Simulation summary

Within r2SCAN on HSE06 geometries, Sn on As's site in zinc-blende GaAs (space group F-43m) (charge 0, spin 1/2, about C1 symmetry, nucleus: As with 4 Ga at 2.45 to 2.48 Å, 3.98 Å from the atom with the most spin) (remark: probably depends on the cell's size; sensitive to the k-mesh; the isotropic part lacks core polarization; in a test radical the isotropic part was over 25% off the all-electron value) is found to have an isotropic ⁷⁵As hyperfine coupling a of 24.4 MHz and an axial ⁷⁵As hyperfine coupling b (A∥ = a + 2b) of 19.7 MHz.